Simulation summary

With r2SCAN, we obtain for a Zn atom (bonded to 4 O at 1.94 to 2.01 Å) in amorphous In-Ga-Zn oxide (In:Ga:Zn = 2:1:2) (defect-free, quenched sample 3) (remark: such values missed their lab check; a learned potential made the glass; the sign means little, as η is near 1) a ⁶⁷Zn quadrupolar coupling constant C_Q of -9.2 MHz and an EFG tensor asymmetry of 0.93. Calculations on N2* → 2 N* on Al/Ir-terminated IrAl(110) with rev-vdW-DF2 (remark: not checked against measurements) yield a reaction energy at infinite separation of the adsorbed species of 0.73 eV. With HISS, we obtain for interstitial F in a-InGaZnO4 at a reduced density of 5.24 g/cm³ (fluoride site at q = -1, bond lengths F–Ga 1.85 Å and F–Zn 2.17 Å, E_F at the CBM, referenced to ½F2) (remark: a learned potential made the glass; not checked against measurements; one site in one model) an E_f (q = -1) of -4.24 eV. With r2SCAN, we obtain for a Zn atom (with a share of the trapped electrons; neighbours O at 2.02, 2.06 and 2.17 Å; nearest metal Zn at 2.51 Å; 3.29 Å from the defect) at an O vacancy holding one H (charge -1; as H on metal; the missing O was bonded to 4 Zn; nearest metals Zn at 1.8 Å, Zn at 1.8 Å, Zn at 2.2 Å, Zn at 2.7 Å and Zn at 3.3 Å) in amorphous GaZnO_x (Ga/Zn = 1/5) (remark: not checked against measurements; a learned potential made the glass; metals trap two of the electrons, and in HSE06 such forms are almost never as stable as charge +1; without the cell's charged background, about 0.2 eV higher per unit of positive charge; with the core hole its sign may differ) a ΔE_B(Zn 1s, initial state) with respect to the pristine-film Zn average of 0.62 eV and a defect-induced initial-state shift in the Zn 1s binding energy of the same atom of 0.60 eV. Calculations on gaseous Si(SiH3)Cl2 (name: dichloro(silyl)silicon) with binary-encounter-Bethe (BEB) theory on Hartree-Fock orbitals with an ωB97M-V threshold (remark: not checked against measurements) yield a total electron impact ionisation cross-section at 10 eV of 0.293 Å², a total electron impact ionisation cross-section at 12 eV of 0.610 Å², a total electron impact ionisation cross-section at 15 eV of 2.02 Å², a total electron impact ionisation cross-section at 20 eV of 5.45 Å², a total electron impact ionisation cross-section at 30 eV of 9.95 Å² and a total electron impact ionisation cross-section at 50 eV of 13.1 Å². Calculations on Ga on Nb's site in B-Nb2O5 in C2/c with r2SCAN yield a gallium Bader net charge at a total defect charge of 0 of 2.07 e and a gallium Bader net charge at a total defect charge of -2 of 2.07 e. With r2SCAN on PBEsol geometries, we obtain for randomly placed Si atoms on Ir sites in iridium (Ir) in Fm-3m (N_defects/N_sites = 12.0/100) a Fermi-level DOS per atom of 0.77 states/(eV atom). Calculations on a Zn atom (bonded to 5 O; 3.13 Å from the defect) at interstitial H (charge +1; as a hydroxyl; nearest metals Ga at 2.5 Å, In at 2.5 Å, In at 2.6 Å, Ga at 2.7 Å and In at 2.8 Å) in amorphous 4:2:3 indium-gallium-zinc oxide with HSE06 on r2SCAN geometries (remark: such values missed their lab check; a learned potential made the glass) yield a ⁶⁷Zn quadrupolar coupling constant C_Q of -18.5 MHz. With r2SCAN with HSE06 band edges, we obtain for a Mn interstitial defect (Mn(i)) in disilicon dinitride oxide (Si2ON2) in Cmc21 (remark: a lower state may be missing; less sure for a partly filled d or f shell; the host's gap may be too narrow) a (+1/−1) CTL above the VBM of 4.69 eV and a (+1/−1) CTL below the CBM of 1.92 eV. Calculations on the gas-phase reaction RhF3 → RhF2 + F with a collision-limit estimate on PBE0-D3(BJ) (remark: not checked against measurements) yield an upper bound on log10(k∞/s⁻¹) at 200 °C of -11.2, an upper bound on log10(k∞/s⁻¹) at 300 °C of -6.5 and an upper bound on log10(k∞/s⁻¹) at 400 °C of -3.2. Calculations on the reaction Si-O + HF → Si-F + H-O of one molecule with one Si-O bond in H-containing amorphous SiOCN (11 at.% H, simulated as Si40O40N18C10H14) (at a representative 1.66 Å Si–O bond, attacked Si coordinated by 2 O, 1 N and 1 C, leaving O by 2 Si, Si–O–Si angle 120°) with PBE0-D3(BJ) on r2SCAN+rVV10 geometries (remark: the same calculation in r2SCAN+rVV10 missed its lab check on reaction energies; the glass is a bond-switching model; the attacked bond doesn't fully break) yield a ΔE_r with respect to the isolated gas molecule and the empty glass host (exothermic if < 0) of 0.49 eV. With HSE06-D3(BJ)//r2SCAN+rVV10, we obtain for the reaction C2H5* + H* → C2H6(g) (recombinative desorption) at two neighbouring top atoms (Ga-C2H5 and Ga-H) on otherwise H-covered GaN(0001) (H on three top atoms in four, 1.05 nm² cell) (remark: not checked against measurements) a reaction energy to the separated products of 2.37 eV, a ΔE_rxn (adsorbed products, before desorption) of 2.01 eV and a product desorption energy of 0.36 eV. Calculations on the conversion of adsorbed CH3CCH and adsorbed oxygen into adsorbed CH2CCH and adsorbed OH on W(110) with harmonic transition-state theory on optB88-vdW//rev-vdW-DF2 (remark: the same calculation in rev-vdW-DF2 missed its lab check on barriers) yield a log10 of the forward rate constant in s⁻¹ at 200 °C, per site at unit coverages of -5.0, a log10 of the forward rate constant in s⁻¹ at 300 °C, per site at unit coverages of -1.9, a log10 of the forward rate constant in s⁻¹ at 400 °C, per site at unit coverages of 0.3 and a log10 k_b (s⁻¹ per site, unit coverages) at 300 °C of 10.4. Calculations on the aqueous cleavage of the Ge-O bond of GeH2(GeH3)-OH (a cluster model of germanium) by F⁻ (3 additional explicit waters, etchant concentration 1 mol/L, associative mechanism, alternative to the lowest-energy path located) with r2SCAN-D4/SMD//B3LYP-D4 (remark: this method missed its lab check; rough, as a constrained structure stands in for a saddle) yield a Gibbs free energy barrier at 25 °C (largest rise from the reactants or any preceding minimum) of 82.1 kJ mol⁻¹. With rev-vdW-DF2, we obtain for the band of the skeletal bend at Ge bonded to three Ge and N (mixed with the torsion of CH3 bonded to N; motion of the slab's own bonds; one mode per cell) at the reacting site after the step Ge-H* + SiMe3(NMe2) → Ge-NMe2* + SiHMe3 on H-saturated Ge(100)-2×1 (two H per dimer, one on each Ge) (cell area 1.3 nm²) (remark: the product may have lower forms) a harmonic vibrational frequency of 294 cm⁻¹. With DD-r2SCAN, we obtain for a Cd dopant on a Si site (CdSi) in α-quartz silicon(IV) oxide (overall spin moment 1 μB when the defect charge is -1, 0 μB when it is -2) (remark: the carrier changes its orbital on the way; such barriers missed their lab check, and real ones can be far lower) a Marcus barrier for electron capture in charge state -1 of 2.25 eV and a ΔE_b for h⁺ capture (Marcus), initial charge state -2 of 1.69 eV. With r2SCAN+rVV10 on rescaled rev-vdW-DF2 geometries, we obtain for Sb in place of one N atom 4.3 Å below the TiN(100) surface (remark: the same calculation in rev-vdW-DF2 missed its lab check on pure metals; run without spin, though it may be magnetic) a substitution energy (Sb taken from gaseous SbH3 minus 3/2 H2, N returned to gaseous NH3 minus 3/2 H2) of 9.56 eV. With ωB97X-D3(BJ), we obtain for gaseous SnCl4(PH3)⁺ (doublet, in loosely held pieces, cation of: tetrachloro(phosphine)tin) (remark: DFT may falsely share the charge between the ion's pieces) a Hirshfeld charge on Sn of 0.61 e, a minimum Hirshfeld charge on a single Cl atom of -0.09 e, a maximum Cl partial atomic charge (Hirshfeld) of -0.03 e, a spin population (Hirshfeld) of the tin atom of 0.01, a minimum stockholder (Hirshfeld) spin population at an individual Cl atom of 0.00 and a highest Cl Hirshfeld spin population of 0.23. Calculations on the reaction CH3* + H* → CH4(g) (recombinative desorption) at two neighbouring atoms of a step's edge (Si-CH3 and Ge-H) on otherwise hydrogen-covered silicon (001)-(2×1) surface with SB steps in the nonrebonded configuration (4.73 nm² surface cell) with r2SCAN+rVV10 yield a d(C–H) at the TS (bond formed) of 1.35 Å, a TS bond length of the Si–C bond that is cleaved of 2.12 Å, a TS bond length of the Ge–H bond that is cleaved of 1.97 Å and a minimum possible magnitude of the imaginary frequency at the saddle point of 1175 cm⁻¹. With r2SCAN, we obtain for Ti-doped polar orthorhombic HfO2 (Pca2₁) with Ti on 6.25% of cation sites (ε = +1% (biaxial), (111) film, Hf30Ti2O64 SQS supercell, uniform P reversal along the tetragonal-mediated path) (remark: the same calculation in r2SCAN+rVV10 missed its lab check; the tetragonal structure is distorted; real films switch at far lower fields) an ideal coercive field from the steepest point of the switching energy profile, forward of 12.8 MV/cm and an E_c,int from the path's maximum slope, backward direction of 20.3 MV/cm. Calculations on Cu(hfac)(cod) adsorbed on Al-terminated θ-CuAl2(001) (cod: 1,5-cyclooctadiene, hfac: hexafluoroacetylacetonate) with detailed balance with unit sticking on RPBE//rev-vdW-DF2 (remark: the same calculation in rev-vdW-DF2 missed its lab check on binding energies; a bond is so stretched that an adsorbate may be little more than its pieces; some starts fell apart, so it may be short-lived) yield a common logarithm of the desorption rate coefficient k_des in s⁻¹ at 200 °C of 11.3, a common logarithm of the desorption rate coefficient k_des in s⁻¹ at 300 °C of 12.7 and a common logarithm of the desorption rate coefficient k_des in s⁻¹ at 400 °C of 13.6. Calculations on an O atom (bonded to 4 In; 3.00 Å from the defect) at an O vacancy holding one H (charge +1; as H on metal; the missing O was bonded to 3 In; nearest metals In at 2.0 Å, In at 2.3 Å, In at 2.4 Å, In at 3.1 Å and In at 3.6 Å) in amorphous In-Ga-Zn oxide (In:Ga:Zn = 10:1:1) with r2SCAN (remark: not checked against measurements; a learned potential made the glass; without the cell's charged background, about 0.2 eV higher per unit of positive charge; with the core hole its sign may differ) yield a ΔE_B(O 1s, initial state) with respect to the pristine-film O average of 0.25 eV and a defect-induced initial-state shift in the O 1s binding energy of the same atom of 0.10 eV. With HISS, we obtain for a Si interstitial (Si(i)) in β-trisilicon tetranitride (overall spin moment 0 μB when the defect charge is 0, 1 μB when it is -1) (remark: the spin is unsure; a lower electronic state was found; such values missed their lab check) an E_rel (q = 0, from the q = -1 geometry) of 1.32 eV and an E_rel (q = -1, from the q = 0 geometry) of 1.64 eV. Calculations on a N interstitial defect (N(i)) in titanium trialuminide (TiAl3) in I4/mmm (most stable position, N coordination: 4 Al + 2 Ti) with r2SCAN yield a partial charge on nitrogen from Bader analysis of -2.43 e and a Bader atomic volume of nitrogen of 14.0 Å³. Calculations on an In atom (bonded to 6 O; 3.77 Å from the defect) at interstitial H (charge +1; as a hydroxyl; nearest metals Ga at 2.3 Å, Zn at 2.4 Å, Ga at 2.7 Å, Zn at 2.9 Å and Ga at 3.6 Å) in amorphous 1:1:2 indium-gallium-zinc oxide with r2SCAN (remark: such values missed their lab check, which had only other elements; a learned potential made the glass) yield a ¹¹⁵In quadrupolar coupling constant C_Q of -167 MHz and an EFG tensor asymmetry of 0.70. With ωB97M-V//ωB97X-D3(BJ), we obtain for gaseous NbF4Cl (name: chlorotetrafluoroniobium) (remark: not checked against measurements) a vertical IP of 13.01 eV, a first adiabatic ionization energy of 11.22 eV, a vertical electron affinity of 1.72 eV, an AEA of 2.47 eV and an anion VDE of 3.09 eV. With r2SCAN+rVV10, we obtain for 5-layer WSe2 with AbA BcB AbA BaB AcA stacking (bottom-up stacking notation, uppercase anions) an interlayer distance between the facing atomic planes of layers 1 and 2 from the bottom of 3.278 Å, an interlayer distance between the facing atomic planes of layers 2 and 3 from the bottom of 3.271 Å, an interlayer distance between the facing atomic planes of layers 3 and 4 from the bottom of 3.259 Å and an interlayer distance between the facing atomic planes of layers 4 and 5 from the bottom of 3.279 Å. Calculations on the reaction Al(C2H5)3Br* + ScBr2* → Al(C2H5)2Br* + Sc(C2H5)Br2* on the Al/Sc-terminated Al3Sc(111) surface with RPBE//rev-vdW-DF2 (remark: the saddle is only one stage's, and another may be higher; DFT didn't follow the whole path) yield an E_TS − E_IS, with the reactants adsorbed separately as the initial state of 0.39 eV. Calculations on the reaction Al(N(CH3)2)* → Al* + N(CH3)2* on Al-terminated RuAl(100) with RPBE//rev-vdW-DF2 (remark: this method puts whole depositions too far uphill) yield a reaction energy at infinite separation of the adsorbed species of 0.29 eV. Calculations on Ni3La2 in Cmce (at the r2SCAN equilibrium geometry, lattice constants ordered a < c < b) with LAK yield a v_F (Fermi-surface average) of 2.85 ×10⁵ m/s. With HSE06 + a hydrogenic model with r2SCAN's band mass, we obtain for interstitial Au in alpha-GeTe in R3m (remark: a lower state may be missing; spin-orbit coupling matters here, and is left out; less sure for a partly filled d or f shell; this method missed its lab check) a (+1/0) CTL above the VBM of 0.73 eV and a (+1/0) CTL below the CBM of 0.00 eV. With PBEsol, we obtain for Ru2BaGe2 in Fddd (structure optimized with r2SCAN, axes chosen so that c > b > a) a v_F (Fermi-surface average) of 3.15 ×10⁵ m/s.